Computed values

Compound, Case, Functional, ²⁷Al quadrupolar coupling constant [MHz], Integrated spin magnetization in the atom's Voronoi volume [electrons]
AlN (aluminium nitride), "Ca–B complex (Ca_Al–B_Al), charge 0, spin 1/2, about Cs symmetry, nucleus: Al with 4 N at 1.82 to 1.91 Å, 1.91 Å from the atom with the most spin, mean of 2 alike", PBEsol on HSE06 geometries, 4.88, 0.001